First-principles data

Task: estimate the r2SCAN result for tetragonal Y₄ON₃ in P4/mmm, tetragonal.
Answer: shear modulus 122 GPa and Young's modulus 295 GPa

Q: What does r2SCAN give for Mg2Ag7Ga3 in P-3m1?
A: The shear modulus is 17 GPa and the Young's modulus is 47 GPa.

Task: estimate the r2SCAN result for monoclinic indium niobium molybdenum oxide (In₄Nb₇Mo₅O₂₄) in P2₁/m, monoclinic.
Answer: shear modulus 39 GPa and Young's modulus 102 GPa

Task: estimate the r²SCAN+rVV10 result for monoclinic Cu₂ZnSiS₄ (CZSiS) in P2₁/m, monoclinic.
Answer: shear modulus 24 GPa and Young's modulus 62 GPa

Q: What does r²SCAN+rVV10 give for LiBa2BiTe in P63/mmc?
A: The shear modulus is 21 GPa and the Young's modulus is 52 GPa.

Task: estimate the r2SCAN result for Ni8PdPt3Ir4O32 in Pmmm.
Answer: shear modulus 79 GPa and Young's modulus 207 GPa

Q: What does r2SCAN give for cubic silver vanadium sulfide (Ag₃VS₄) in P4̄3m, cubic?
A: The shear modulus is 9 GPa and the Young's modulus is 25 GPa.

Task: estimate the r2SCAN result for rhombohedral GaHfOSe₂ in R3m, rhombohedral.
Answer: shear modulus 19 GPa and Young's modulus 46 GPa